Calculated properties

## Re2Sn3Te10 [P-3m1]
rev-vdW-DF2 results
V/N: 29 Å³/atom

## La2Cr2CSi2 [I4/mmm], external pressure of 6 GPa
DFT-r2SCAN results
N(E) within ~0.2 eV of EF: 0.761 states/eV per atom